First-principles data

AlCl/NiAl(100) (Al-terminated) / detailed balance with unit sticking on r2SCAN+rVV10//rev-vdW-DF2 (remark: the same calculation in rev-vdW-DF2 missed its lab check on binding energies) / log10 k_des(200 °C) in s⁻¹: -16.1 / log10 k_des(300 °C) in s⁻¹: -10.5 / log10 k_des(400 °C) in s⁻¹: -6.7
CH3CH(CH3)CH3 adsorbed on Al/Cu-terminated η2-CuAl(001) (axes b < c < a) / detailed balance with unit sticking on r2SCAN+rVV10//rev-vdW-DF2 (remark: the same calculation in rev-vdW-DF2 missed its lab check on binding energies) / log10 k_des(200 °C) in s⁻¹: 11.2 / log10 k_des(300 °C) in s⁻¹: 11.8 / log10 k_des(400 °C) in s⁻¹: 12.2
AlH(CH3)2/Ni2Al3(10-11) (Al-terminated) / detailed balance with unit sticking on RPBE//rev-vdW-DF2 (remark: the same calculation in rev-vdW-DF2 missed its lab check on binding energies) / log10 k_des(200 °C) in s⁻¹: 3.7 / log10 k_des(300 °C) in s⁻¹: 5.9 / log10 k_des(400 °C) in s⁻¹: 7.5
P(CH3)3 adsorbed on Al/Cu-terminated θ-CuAl2(101) / detailed balance with unit sticking on rev-vdW-DF2 (remark: this method missed its lab check on binding energies) / log10 k_des(200 °C) in s⁻¹: 4.3 / log10 k_des(300 °C) in s⁻¹: 6.4 / log10 k_des(400 °C) in s⁻¹: 7.8
CH3NH2 adsorbed on Al-terminated D023-ZrAl3(110) / detailed balance with unit sticking on r2SCAN+rVV10//rev-vdW-DF2 (remark: the same calculation in rev-vdW-DF2 missed its lab check on binding energies) / log10 k_des(200 °C) in s⁻¹: 4.1 / log10 k_des(300 °C) in s⁻¹: 6.2 / log10 k_des(400 °C) in s⁻¹: 7.7